crystal, space group, system, functional, remark, result
tetragonal indium germanide In₃Ge, "I4/mmm, #139", -, PET-OMat-S (machine-learned potential), doubtful: it relaxed to a cell whose proportions differ from the given one's by over 8%, C44 22.29 GPa; Poisson's ratio (Voigt–Reuss–Hill average) 0.362; vL (polycrystal) 3.108 km/s; shear sound speed (polycrystalline) 1.444 km/s; Debye temperature derived from elastic moduli 164.4 K
cubic intermetallic TiMo₂Mn, "F4̄3m, #216", -, MACE-MPA-0 (machine-learned potential), -, mean atomic volume 14.7 Å3/atom
orthorhombic ordered Mg₀.₂₅Cd₀.₇₅Se₀.₅Te₀.₅, "Cmm2, #35", -, TPSSh, -, theoretical band-gap energy 1.64 eV
ScRh3, Pm-3m, on the lattice of TaRh3, r²SCAN+SOC, -, DOS near EF (about ±0.2 eV) 0.804 states/eV per atom; average vF 4.347 10⁵ m/s